* OH-terminated amorphous SiO$_2$ (4.1 OH nm⁻²), bis(cyclopentadienyl)ruthenium adsorbed on a full inhibitor layer of (dimethylamino)trimethylsilane (bound by SiMe3(NMe2) + H* → SiC3H9* + C2H7N; 2.8 per nm²), 1.45 nm² periodic slab model: transition-state theory on rev-vdW-DF2//r2SCAN+rVV10 (remark: not checked against measurements; one patch of a glass that a learned potential made; the slab has a lower form; with estimated vibrations) log10 of the first-order rate constant for molecular desorption in s⁻¹ at 150 °C 12.3
* β-Si3N4(0001) with 6.0 OH and 6.0 NH per nm², carrying the product of O-H* + MoO2Br2 → O-MoO2Br* + HBr, H2 adsorbed, 1.50 nm² periodic slab model: transition-state theory on HSE06-D3(BJ)//r2SCAN+rVV10 (remark: not checked against measurements; the reference surface relaxed to a lower form; the slab has a lower form) log10 of the first-order rate constant for molecular desorption in s⁻¹ at 350 °C 13.1, log10 of the first-order rate constant for molecular desorption in s⁻¹ at 450 °C 13.0
* Si(100)-2×1:H, with a single H on every dimer atom, tricarbonyl(trimethylenemethane)ruthenium adsorbed on a full inhibitor layer of butylphosphonic acid (bound by BuPO3H2 + H* → PC4H10O3* + H2; 5.1 per nm²), 1.18 nm² periodic slab model: transition-state theory on r2SCAN+rVV10 (remark: not checked against measurements; with estimated vibrations) log10 of the first-order rate constant for molecular desorption in s⁻¹ at 150 °C 12.2
* clean Cu(111) surface, inhibitor layer of 1,3-diisopropylimidazol-2-ylidene (bound by IiPr → IiPr*), grafting density 0.7 molecules/nm², 1.48 nm² simulation cell: transition-state theory on rev-vdW-DF2//r2SCAN+rVV10 (remark: r2SCAN+rVV10 missed its lab check on layers' densities and losses) log10 of the first-order rate constant for molecular desorption in s⁻¹ at 150 °C -4.7, log10 of the first-order rate constant for molecular desorption in s⁻¹ at 250 °C -0.3, log10 of the first-order rate constant for molecular desorption in s⁻¹ at 350 °C 2.6, log10 of the first-order rate constant for molecular desorption in s⁻¹ at 450 °C 4.7